First-principles data

Within PET-OMat-S (machine-learned potential), As substituting for Se in RbFeSe2 [C2/c] (1 in 16) is found to have an energy of substitution of 1.0 eV. Ta substituting for Ni (site 1 of 2) in alpha-NiMoO4 [C2/m] (1 in 4) was studied in r²SCAN+rVV10 (remark: doubtful), where its energy of substitution equals -2.9 eV. Within vdW-DF2, a Si-on-As substitution in AlAs (aluminium arsenide) [P4₂/mnm, no. 136] (1 in 16) (remark: doubtful: it includes the strain energy of another functional's geometry) is found to have an energy of substitution of 1.8 eV. Within r²SCAN+D3(BJ)-ATM, C substituting for Ga (5-fold site) in Ga2GeO5 [Pnnm] (1 in 8) is found to have an energy of substitution of 6.4 eV. A Sc-on-Zr substitution in Zn₉Zr₂Y [C2/m, no. 12] (1 in 6) was studied in PET-OMat-S (machine-learned potential), where its energy of substitution equals -0.1 eV. Within r²SCAN, a Zr-on-Hf substitution in HfBa₂Se₄ [P2₁/m, no. 11] (1 in 4) is found to have an energy of substitution of 0.0 eV. A Ti-on-Ge substitution in Hf₃Ge₂ [P4/mbm, no. 127] (1 in 12) was studied in optB86b-vdW (remark: doubtful: it includes the strain energy of another functional's geometry), where its energy of substitution equals 2.5 eV. A Hf-on-Sc substitution in Ni₂ScGe₂ [I4/mmm, no. 139] (1 in 5) was studied in N12 (remark: doubtful: it includes the strain energy of another functional's geometry), where its energy of substitution equals 0.1 eV. An Y-on-Sc substitution (site 1 of 4) in In₂ZrSc₉ [P4/mmm, no. 123] (1 in 18) was studied in r²SCAN+SOC, where its energy of substitution equals 0.3 eV. Within SevenNet-0 (machine-learned potential), an Au-on-Zn substitution (3-fold site) in Zn₃PrP₃ [P6₃/mmc, no. 194] (1 in 18) is found to have an energy of substitution of 0.6 eV. Within MACE-MPA-0 (machine-learned potential), Si substituting for Ga (next to 2 As and 2 P) in Ga3Al4PAs6 [Cm] (1 in 6) is found to have an energy of substitution of 0.9 eV. Si substituting for Co in L12 TaCo3 [Pm-3m] (1 in 24) was studied in LDA (remark: doubtful: it includes the strain energy of another functional's geometry), where its energy of substitution equals -1.0 eV. Within r²SCAN, a Bi-on-Si substitution in InLa₂Si₂ [P4/mbm, no. 127] (1 in 12) is found to have an energy of substitution of 0.3 eV. Within r²SCAN, an In-on-Zn substitution (9-fold site) in Sn₂Zn₃Pt₂ [P6₃/mmc, no. 194] (1 in 18) is found to have an energy of substitution of 0.5 eV. Within r²SCAN, Ta substituting for Hf (next to 4 C and 2 N) in Hf2NbCN2 [I4mm] (1 in 10) is found to have an energy of substitution of 0.9 eV. Within HSE06, a Ti-on-vanadium substitution in a sheet of CdV₂Br₆ (1 in 10) is found to have an energy of substitution of 0.2 eV. A Mn-on-Ta substitution in MoTaN [P4/nmm, no. 129] (1 in 8) was studied in WC (remark: doubtful: it includes the strain energy of another functional's geometry), where its energy of substitution equals 2.1 eV. A Pb-on-In substitution in In₂CoTi₆ [P6̄2m, no. 189] (1 in 6) was studied in LDA (remark: doubtful: it includes the strain energy of another functional's geometry), where its energy of substitution equals 0.0 eV. Within r²SCAN, a Zr-on-Nb substitution in L21 AlRu₂Nb (1 in 8) is found to have an energy of substitution of -0.2 eV. Within PBEsol, a Ge-on-Li substitution in LiNbO₂ (lithium niobite) [P6₃/mmc, no. 194] (1 in 8) is found to have an energy of substitution of 6.5 eV. Within r²SCAN, a Mo-on-Co substitution in C15 Co₂Ta [Fd3̄m, no. 227] (1 in 16) is found to have an energy of substitution of 0.5 eV. Within HSE06, Fe substituting for Hf in HfO2 [P42/nmc] (1 in 16) is found to have an energy of substitution of 8.1 eV. Within PBEsol, Hg substituting for Zn (site 6 of 8) in Zn8S5Te3 [P3m1] (1 in 32) is found to have an energy of substitution of 1.1 eV. Within PBEsol, Br substituting for Te (site 2 of 2) in RhPd3Te6 [R3] (1 in 18) is found to have an energy of substitution of -0.1 eV.